Computed values

r²SCAN run on cubic Y2O3 (space group Ia-3), Si on Y's site next to Zr on Y's site, charge -1, C1 symmetry finished: ⟨d(Si–O)⟩ over 2 O neighbors of the defect Si = 1.715 Å, total magnetic moment (spin contribution) = 1 μB